Simulation summary

When Ga2Ge2As [I41/amd] is calculated with DFT-r2SCAN, the volume is 22.9 Å3/atom.
When AcBiO4 [Cmcm] is calculated with DFT-HSE06, the computed band gap is 1.38 eV.